Computed values

Task: estimate the DFT (PBEsol) result for ZrCuSn (space group P6̄m2, No. 187).
Answer: electronic density of states near the Fermi level (within about 0.2 eV) 0.442 states/eV per atom, G_H 66.83 GPa, VRH-averaged elastic modulus E 169.3 GPa, elastic stiffness constant C11 220.3 GPa, elastic stiffness constant C12 92.92 GPa and elastic stiffness constant C13 77.40 GPa

Q: What does hybrid DFT (HSE06) give for Ba₃SrCa₂ (space group P4/mmm, No. 123)?
A: The electronic density of states near the Fermi level (within about 0.2 eV) is 1.194 states/eV per atom.

Task: estimate the vdW-DF2 result for the (10-10) surface of CaMgIn (space group P-62m) (6.9 Å film) (remark: doubtful).
Answer: electronic density of states near the Fermi level (within about 0.2 eV) 0.835 states/eV per atom

Task: estimate the r²SCAN-L result for MgTaRh2 (space group P4/mmm).
Answer: electronic density of states near the Fermi level (within about 0.2 eV) 0.791 states/eV per atom and ⟨v_F⟩ 3.615 10⁵ m/s

Task: estimate the DFT (PBEsol) result for the (101) surface of LaPd₄Sn₂ (space group I4/mcm, No. 140) (t_film = 11.7 Å).
Answer: electronic density of states near the Fermi level (within about 0.2 eV) 0.559 states/eV per atom

Task: estimate the DFT (PBEsol) result for the (100) surface of CaLa2As2 (space group P4/mbm) (8.0 Å film).
Answer: electronic density of states near the Fermi level (within about 0.2 eV) 1.024 states/eV per atom

Task: estimate the DFT (r2SCAN) result for the (110) surface of Ti₅Co₄Cu (space group P4/mmm, No. 123) (t_film = 4.1 Å) (remark: doubtful).
Answer: electronic density of states near the Fermi level (within about 0.2 eV) 0.687 states/eV per atom, near-E_F spin polarization 3.02 % and max. atomic spin moment m_s 1.139 μB

Task: estimate the DFT (PBEsol) result for the (110) surface of half-Heusler HoPdBi (t_film = 4.7 Å).
Answer: electronic density of states near the Fermi level (within about 0.2 eV) 1.627 states/eV per atom, near-E_F spin polarization -67.09 % and max. atomic spin moment m_s 3.554 μB

Task: estimate the SCAN+rVV10 result for a 2D sheet of HfZrSeTe₃ (space group Cm, No. 8) (2 layers thick).
Answer: electronic density of states near the Fermi level (within about 0.2 eV) 0.147 states/eV per atom

Q: What does DFT (r2SCAN) give for NiGe2 (space group Fm-3m)?
A: The electronic density of states near the Fermi level (within about 0.2 eV) is 0.343 states/eV per atom and the ⟨v_F⟩ is 8.359 10⁵ m/s.

Task: estimate the DFT (r2SCAN) result for the (110) surface of RuRhPt2Al4 (space group P4mm) (8.7 Å film).
Answer: electronic density of states near the Fermi level (within about 0.2 eV) 0.309 states/eV per atom

Q: What does DFT (PBEsol) give for the (110) surface of CoPd₄Al₅ (space group P4/mmm, No. 123) (t_film = 6.3 Å)?
A: The electronic density of states near the Fermi level (within about 0.2 eV) is 0.455 states/eV per atom, the near-E_F spin polarization is -7.79 % and the max. atomic spin moment m_s is 0.267 μB.

Q: What does hybrid DFT (HSE06) give for the (110) surface of TiVMoCo (space group F-43m) (8.4 Å film)?
A: The electronic density of states near the Fermi level (within about 0.2 eV) is 0.554 states/eV per atom.

Q: What does HSE12s give for the (110) surface of MgSc₂Ni (space group P4/mmm, No. 123) (t_film = 6.8 Å)?
A: The electronic density of states near the Fermi level (within about 0.2 eV) is 0.760 states/eV per atom.

Q: What does DFT (PBEsol) give for the (110) surface of Nb₃Au₂ (space group I4/mmm, No. 139) (t_film = 4.8 Å)?
A: The electronic density of states near the Fermi level (within about 0.2 eV) is 0.867 states/eV per atom.

Task: estimate the DFT (LDA) result for PdF4 (space group Cmce).
Answer: electronic density of states near the Fermi level (within about 0.2 eV) 0.601 states/eV per atom

Task: estimate the DFT (PBEsol) result for the (101̄1) surface of Pd₃Sn₄ (space group R3̄m, No. 166) (t_film = 11.0 Å).
Answer: electronic density of states near the Fermi level (within about 0.2 eV) 0.443 states/eV per atom

Task: estimate the r²SCAN+rVV10 result for the (110) surface of AgCu5Zn4 (space group P4/mmm) (8.3 Å film) (remark: doubtful: the cells may differ in a second way, such as a distortion that only some of them made, so their differences needn't come from the stated change).
Answer: electronic density of states near the Fermi level (within about 0.2 eV) 0.329 states/eV per atom

Task: estimate the hybrid DFT (HSE06) result for the (101̄0) surface of La₃RhAg₂In₃ (space group P6̄2m, No. 189) (t_film = 13.0 Å).
Answer: electronic density of states near the Fermi level (within about 0.2 eV) 0.668 states/eV per atom

Q: What does DFT (PBEsol) give for Zr₂CoSi₂ (space group C2/m, No. 12)?
A: The electronic density of states near the Fermi level (within about 0.2 eV) is 0.706 states/eV per atom.

Q: What does DFT (PBEsol) give for the (001) surface of Ba2AgO4 (space group I4/mmm) (6.4 Å film) (remark: doubtful: the average over energy may be far from the value at the Fermi level itself, and can even change the other way)?
A: The electronic density of states near the Fermi level (within about 0.2 eV) is 0.559 states/eV per atom.

Task: estimate the r²SCAN+D3(BJ) result for a 2D sheet of ZrTi₃Te₈ (space group R3̄m, No. 166) (2 layers thick) (remark: doubtful).
Answer: electronic density of states near the Fermi level (within about 0.2 eV) 0.295 states/eV per atom

Task: estimate the GAM result for the (101̄0) surface of BaTaSe₃ (space group P6₃/mmc, No. 194) (t_film = 18.4 Å).
Answer: electronic density of states near the Fermi level (within about 0.2 eV) 0.417 states/eV per atom

Task: estimate the DFT (r2SCAN) result for MnP-type WP.
Answer: electronic density of states near the Fermi level (within about 0.2 eV) 0.358 states/eV per atom